Simulation summary

Within optB88-vdW//r2SCAN+rVV10, MoCl5 adsorbed on a full inhibitor layer of butylsilane (bound by SiH3(nBu) → SiC4H11* + ½ H2; 5.6 per nm²), less one molecule per cell, on clean TiN(100) (1.78 nm² cell) (remark: not checked against measurements; the adsorbed precursor is ionized, so this holds only at about one per cell) is found to have an energy change on adsorption of the intact molecule (negative if bound) of -1.18 eV.

Within r2SCAN+rVV10, tetrakis(dimethylamido)hafnium adsorbed on a full inhibitor layer of (dimethylamino)trimethylsilane (bound by SiMe3(NMe2) + H* → SiC3H9* + C2H7N; 3.3 per nm²), less one molecule per cell, on Si₀.₅Ge₀.₅(100) carrying OH on the Si and H on the Ge of each dimer, alternately on either side of the row (1.22 nm² cell) (remark: not checked against measurements; one random arrangement of the alloy) is found to have an energy change on adsorption of the intact molecule (negative if bound) of -0.79 eV.

Tetrakis(dimethylamido)zirconium adsorbed on a full inhibitor layer of aniline (bound by aniline + OH* → C6H6N* + H2O; 2.3 per nm²) on hydroxylated monoclinic ZrO₂(-111) facet bearing 4.5 bridging OH groups per square nanometer (1.33 nm² cell) was studied in optB88-vdW//r2SCAN+rVV10 (remark: not checked against measurements), where its energy change on adsorption of the intact molecule (negative if bound) equals -1.24 eV.

Tetrakis(dimethylamido)hafnium adsorbed on a full inhibitor layer of 1,2-ethanedithiol (bound by ethanedithiol + NH2* → C2H5S2* + NH3; 3.4 per nm²) on amorphous Si3N4 with 4.3 NH2 and 4.3 NH per nm² (1.16 nm² cell) was studied in optB88-vdW//r2SCAN+rVV10 (remark: not checked against measurements; one patch of a glass that a learned potential made; the reference layer relaxed to a lower form; the slab has a lower form), where its energy change on adsorption of the intact molecule (negative if bound) equals -1.01 eV.

Within HSE06-D3(BJ)//r2SCAN+rVV10, RuO4 adsorbed on OH-terminated monoclinic HfO₂(-111) (2.3 terminal and 2.3 bridging OH nm⁻²) (1.31 nm² cell) (remark: not checked against measurements) is found to have an energy change on adsorption of the intact molecule (negative if bound) of -1.19 eV.

Within rev-vdW-DF2//r2SCAN+rVV10, (cyclopentadienyl)tris(dimethylamido)hafnium adsorbed on a full inhibitor layer of butyl(dimethylamino)dimethylsilane (bound by SiMe2(nBu)(NMe2) → SiC8H20N* + ½ H2; 1.9 per nm²) on bare (0001) face of ruthenium (1.57 nm² cell) (remark: not checked against measurements) is found to have an energy change on adsorption of the intact molecule (negative if bound) of -0.68 eV.

Bis(ethylcyclopentadienyl)ruthenium adsorbed on a full inhibitor layer of (dimethylamino)trimethylsilane (bound by SiMe3(NMe2) → SiC3H9* + C2H6N*; 0.7 per nm²) on dried amorphous SiO2, with strained, exposed Si and 1.4 free OH per nm² (1.45 nm² cell) was studied in ωB97M-V//r2SCAN+rVV10 (remark: not checked against measurements; one patch of a glass that a learned potential made; the slab has a lower form), where its energy change on adsorption of the intact molecule (negative if bound) equals -1.14 eV.

Within r2SCAN+rVV10, tris(tert-butoxy)(hydroxy)silane adsorbed on a full inhibitor layer of butanethiol (bound by BuSH → C4H9S* + ½ H2; 5.9 per nm²), less one molecule per cell, on bare (110) face of molybdenum (1.54 nm² cell) (remark: not checked against measurements) is found to have an energy change on adsorption of the intact molecule (negative if bound) of -0.77 eV.